Calculations on an ordered monolayer of the carboxylic acid C13H26O2 (R-COOH → RCOO* + ½ H2, R = dodecyl) on clean RuAl(110) (2-molecule cell, 5.32 molecules/nm²) with rev-vdW-DF2 (remark: this kind of calculation missed its lab check; r2SCAN+rVV10's magnetism here may be an artefact; such tilts were far too large) yield a mean θ_tilt (tail axis to surface normal) of 30.5 deg.